Compound, Space group, Case, Theory, Remark, Result
"w-Al0.67Sc0.33N(0001) capacitor (Pt(111) electrodes, shorted, V = 0)", -, "8 cation planes thick, ordered alloy with zigzag chains of the rarer cation, fcc Pt strained to fit the film, abrupt single-domain model, with Si in place of all the outermost cations at its top interface, polarized away from the top interface", r2SCAN+rVV10, not checked against measurements, out-of-plane polarization at the film center normalized to the bulk value 101 %
α-Al2O3, R-3c, "Mg on Al's site, charge 0, spin 1/2, about C1 symmetry, nucleus: O with 3 Al at 1.84 to 1.91 Å and 1 Mg at 2.10 Å, 2.68 Å from the atom with the most spin", PBEsol on HSE06 geometries, -, isotropic hyperfine interaction with the oxygen-17 nucleus -1.43 MHz; b(¹⁷O) in A∥ = a + 2b -6.23 MHz; electric quadrupole interaction constant eQV_zz/h of O-17 3.10 MHz; net unpaired spin inside the atomic Voronoi polyhedron 0.037 electrons